First-principles data

Sc2YN3 in Immm was studied in DFT-r2SCAN, where its E_form equals -2.1 eV/atom.
Within PET-OMAD-S (machine-learned potential), TiNbGe4 in F222, No. 22 is found to have a V/N of 16 Å³ per atom.
Within MACE-MPA-0 (machine-learned potential), Cu2NiCo in P4/mmm, No. 123 is found to have an incompressibility of 158 GPa.
Within DFT-HSE06, Hg2Zn4TeSSe4 in C2, No. 5 (shear strain of +1.2% between the [100] and [010] directions) is found to have a calculated minimum vertical band gap of 1.273 eV, an energy relative to the unstrained structure of 0.375 meV per atom and a σ_shear of 0.393 GPa.
AlCu in P6/mmm (+2.4% uniaxial strain along [1-100]) was studied in DFT-PBEsol, where its lowest zone-center optical phonon frequency (negative if imaginary) equals 75.94 cm⁻¹.
Na2SnGeCl6 in R3, No. 146 was studied in HISS, where its incompressibility equals 6 GPa.
Within DFT-HSE06, Hf2PtAl3 in Cmmm, No. 65 is found to have a lowest zone-center optical phonon frequency (negative if imaginary) of 84.45 cm⁻¹.
Within DFT-r2SCAN, Cs5CuSb2 in R-3m is found to have a crystallographic density D_x of 4.507 g/cm³, an average nearest-neighbour interatomic distance of 3.355 angstrom, an a-axis length of 6.474 angstrom, a unit-cell edge length c of 29.58 angstrom and an average first-shell bond length around the Cs site of 4.119 angstrom.